1. SrGd2O4 (#227), yttrium substituting for strontium, site fraction 1/4: GGA-PBEsol ΔE_sub 0.38 eV
2. Ca2MgO3 (#164), gallium substituting for magnesium, site fraction 1/4: r²SCAN ΔE_sub 4.21 eV
3. β-BiI (#12), sulfur substituting for iodine (site 2 of 2), site fraction 1/12: r2SCAN+D3(BJ) (remark: doubtful) ΔE_sub 0.96 eV
4. MgCd5Te6 (#115), iodine substituting for tellurium (site 1 of 3), site fraction 1/12: PBEsol+D3(BJ) (remark: doubtful: it includes the strain energy of another functional's geometry) ΔE_sub 0.55 eV
5. Rb2Sb2SSe3 (#1), arsenic substituting for selenium (site 1 of 3), site fraction 1/12: DFT-LDA (remark: doubtful: it includes the strain energy of another functional's geometry) ΔE_sub 1.81 eV
6. Ba2ScIrO6 (#225), carbon substituting for oxygen, site fraction 1/18: MACE-MPA-0 (machine-learned potential) ΔE_sub 5.42 eV
7. Ti6Co5Cu (Immm), Zn substituting for Co (site 2 of 3), 1 in 10: r²SCAN ΔE_sub 0.65 eV
8. Fe11Si (C2/m), Co substituting for Fe (site 1 of 5), 1 in 33: GGA-PBEsol ΔE_sub 0.07 eV
9. CoSn2 (#140), sodium substituting for cobalt, site fraction 1/8: r²SCAN ΔE_sub 0.92 eV
10. Sc3In2Te6 (#12), bismuth substituting for indium, site fraction 1/6: r²SCAN ΔE_sub 0.68 eV
11. PuH3 (#164), yttrium substituting for plutonium, site fraction 1/12: GGA-PBEsol ΔE_sub -1.02 eV
12. RbAg3Se2 (#164), sulfur substituting for selenium, site fraction 1/12: HSE (remark: doubtful: it includes the strain energy of another functional's geometry) ΔE_sub 0.12 eV